First-principles data

r2SCAN meta-GGA run on ThCoSi3 in I4mm, no. 107 finished: imaginary part of the dielectric constant due to interband transitions at 0.5 eV = 34, imaginary part of the dielectric constant due to interband transitions at 0.75 eV = 42, imaginary part of the dielectric constant due to interband transitions at 1 eV = 25, imaginary part of the dielectric constant due to interband transitions at 1.25 eV = 26, imaginary part of the dielectric constant due to interband transitions at 1.5 eV = 26, imaginary part of the dielectric constant due to interband transitions at 2 eV = 27
r2SCAN+rVV10 run on Ba4LaSe5 in I4/mmm, no. 139 finished: imaginary part of the dielectric constant due to interband transitions at 3 eV = 1.2, imaginary part of the dielectric constant due to interband transitions at 5 eV = 5.3
r2SCAN meta-GGA run on MgAg4Ga2 in Fddd, no. 70 finished: imaginary part of the dielectric constant due to interband transitions at 0.5 eV = 56, imaginary part of the dielectric constant due to interband transitions at 0.75 eV = 59, imaginary part of the dielectric constant due to interband transitions at 1 eV = 61, imaginary part of the dielectric constant due to interband transitions at 1.25 eV = 51, imaginary part of the dielectric constant due to interband transitions at 1.5 eV = 39, imaginary part of the dielectric constant due to interband transitions at 2 eV = 25
r2SCAN meta-GGA run on CaRhGa in P4/nmm, no. 129 finished: imaginary part of the dielectric constant due to interband transitions at 3 eV = 9.3, imaginary part of the dielectric constant due to interband transitions at 5 eV = 5.2
r2SCAN meta-GGA run on Ba2Pt6AlSi in R-3m, no. 166 finished: imaginary part of the dielectric constant due to interband transitions at 0.5 eV = 57, imaginary part of the dielectric constant due to interband transitions at 0.75 eV = 39, imaginary part of the dielectric constant due to interband transitions at 1 eV = 22, imaginary part of the dielectric constant due to interband transitions at 1.25 eV = 17, imaginary part of the dielectric constant due to interband transitions at 1.5 eV = 18, imaginary part of the dielectric constant due to interband transitions at 2 eV = 17
r2SCAN meta-GGA run on Ga in P-1 finished: imaginary part of the dielectric constant due to interband transitions at 0.5 eV = 75, imaginary part of the dielectric constant due to interband transitions at 0.75 eV = 47, imaginary part of the dielectric constant due to interband transitions at 1 eV = 42, imaginary part of the dielectric constant due to interband transitions at 1.25 eV = 42, imaginary part of the dielectric constant due to interband transitions at 1.5 eV = 40, imaginary part of the dielectric constant due to interband transitions at 2 eV = 36
r2SCAN meta-GGA run on DyMgAg in P-62m finished: imaginary part of the dielectric constant due to interband transitions at 0.5 eV = 108, imaginary part of the dielectric constant due to interband transitions at 0.75 eV = 51, imaginary part of the dielectric constant due to interband transitions at 1 eV = 29, imaginary part of the dielectric constant due to interband transitions at 1.25 eV = 20, imaginary part of the dielectric constant due to interband transitions at 1.5 eV = 20, imaginary part of the dielectric constant due to interband transitions at 2 eV = 16
r2SCAN meta-GGA run on Ca5Ge3 in I4/mcm, no. 140 finished: imaginary part of the dielectric constant due to interband transitions at 0.5 eV = 4.1, imaginary part of the dielectric constant due to interband transitions at 0.75 eV = 3.7, imaginary part of the dielectric constant due to interband transitions at 1 eV = 6.2, imaginary part of the dielectric constant due to interband transitions at 1.25 eV = 7.4, imaginary part of the dielectric constant due to interband transitions at 1.5 eV = 8.9, imaginary part of the dielectric constant due to interband transitions at 2 eV = 10
r2SCAN meta-GGA run on MgHfPtCu in F-43m finished: imaginary part of the dielectric constant due to interband transitions at 0.5 eV = 70, imaginary part of the dielectric constant due to interband transitions at 0.75 eV = 39, imaginary part of the dielectric constant due to interband transitions at 1 eV = 31, imaginary part of the dielectric constant due to interband transitions at 1.25 eV = 22, imaginary part of the dielectric constant due to interband transitions at 1.5 eV = 13, imaginary part of the dielectric constant due to interband transitions at 2 eV = 6.6
r2SCAN meta-GGA run on Hf6SiBi2 in P-62m finished: imaginary part of the dielectric constant due to interband transitions at 3 eV = 8.9, imaginary part of the dielectric constant due to interband transitions at 5 eV = 8.9
r2SCAN meta-GGA run on ScPd6Al in P4/mmm, no. 123 finished: imaginary part of the dielectric constant due to interband transitions at 0.5 eV = 48, imaginary part of the dielectric constant due to interband transitions at 0.75 eV = 40, imaginary part of the dielectric constant due to interband transitions at 1 eV = 26, imaginary part of the dielectric constant due to interband transitions at 1.25 eV = 28, imaginary part of the dielectric constant due to interband transitions at 1.5 eV = 24, imaginary part of the dielectric constant due to interband transitions at 2 eV = 29
r2SCAN meta-GGA run on LaFe6Si6 in P6/mmm, no. 191 finished: imaginary part of the dielectric constant due to interband transitions at 3 eV = 14, imaginary part of the dielectric constant due to interband transitions at 5 eV = 14
r2SCAN meta-GGA run on ZrAl3-type MnPd3 finished: imaginary part of the dielectric constant due to interband transitions at 3 eV = 15, imaginary part of the dielectric constant due to interband transitions at 5 eV = 5.2
r2SCAN meta-GGA run on Sc4PtZn3 in Pmmm, no. 47 finished: imaginary part of the dielectric constant due to interband transitions at 0.5 eV = 70, imaginary part of the dielectric constant due to interband transitions at 0.75 eV = 30, imaginary part of the dielectric constant due to interband transitions at 1 eV = 18, imaginary part of the dielectric constant due to interband transitions at 1.25 eV = 17, imaginary part of the dielectric constant due to interband transitions at 1.5 eV = 19, imaginary part of the dielectric constant due to interband transitions at 2 eV = 15
r2SCAN meta-GGA run on LaRu2Ga2B in P4/mmm finished: imaginary part of the dielectric constant due to interband transitions at 3 eV = 13, imaginary part of the dielectric constant due to interband transitions at 5 eV = 10
r2SCAN meta-GGA run on Sr2Ni2As2N in C2/m, no. 12 finished: imaginary part of the dielectric constant due to interband transitions at 3 eV = 4.7, imaginary part of the dielectric constant due to interband transitions at 5 eV = 6.3
r2SCAN meta-GGA run on HfZrP2 in P-3m1, no. 164 finished: imaginary part of the dielectric constant due to interband transitions at 3 eV = 9.2, imaginary part of the dielectric constant due to interband transitions at 5 eV = 9.6
r2SCAN meta-GGA run on LaTi2Rh2 in I4/mmm, no. 139 finished: imaginary part of the dielectric constant due to interband transitions at 0.5 eV = 56, imaginary part of the dielectric constant due to interband transitions at 0.75 eV = 33, imaginary part of the dielectric constant due to interband transitions at 1 eV = 27, imaginary part of the dielectric constant due to interband transitions at 1.25 eV = 30, imaginary part of the dielectric constant due to interband transitions at 1.5 eV = 29, imaginary part of the dielectric constant due to interband transitions at 2 eV = 22
r2SCAN meta-GGA run on La2TiRh3As4 in P-4m2, no. 115 finished: imaginary part of the dielectric constant due to interband transitions at 0.5 eV = 45, imaginary part of the dielectric constant due to interband transitions at 0.75 eV = 31, imaginary part of the dielectric constant due to interband transitions at 1 eV = 21, imaginary part of the dielectric constant due to interband transitions at 1.25 eV = 18, imaginary part of the dielectric constant due to interband transitions at 1.5 eV = 20, imaginary part of the dielectric constant due to interband transitions at 2 eV = 17
r2SCAN meta-GGA run on HfTa4B6 in Cmmm, no. 65 finished: imaginary part of the dielectric constant due to interband transitions at 0.5 eV = 61, imaginary part of the dielectric constant due to interband transitions at 0.75 eV = 48, imaginary part of the dielectric constant due to interband transitions at 1 eV = 36, imaginary part of the dielectric constant due to interband transitions at 1.25 eV = 32, imaginary part of the dielectric constant due to interband transitions at 1.5 eV = 28, imaginary part of the dielectric constant due to interband transitions at 2 eV = 20
r2SCAN meta-GGA run on La3Pd2Si2N3 in I4/mmm finished: imaginary part of the dielectric constant due to interband transitions at 3 eV = 6.2, imaginary part of the dielectric constant due to interband transitions at 5 eV = 5.9
r2SCAN meta-GGA run on LaY2Ir7Cu2 in R-3m finished: imaginary part of the dielectric constant due to interband transitions at 3 eV = 16, imaginary part of the dielectric constant due to interband transitions at 5 eV = 7.3
r2SCAN meta-GGA run on Ra2PdO4 in I4/mmm, no. 139 finished: imaginary part of the dielectric constant due to interband transitions at 0.5 eV = 0.87, imaginary part of the dielectric constant due to interband transitions at 0.75 eV = 1.9, imaginary part of the dielectric constant due to interband transitions at 1 eV = 4.3, imaginary part of the dielectric constant due to interband transitions at 1.25 eV = 3.0, imaginary part of the dielectric constant due to interband transitions at 1.5 eV = 3.3, imaginary part of the dielectric constant due to interband transitions at 2 eV = 2.9
r2SCAN meta-GGA run on RuPtAg in P4/nmm, no. 129 finished: imaginary part of the dielectric constant due to interband transitions at 3 eV = 16, imaginary part of the dielectric constant due to interband transitions at 5 eV = 4.4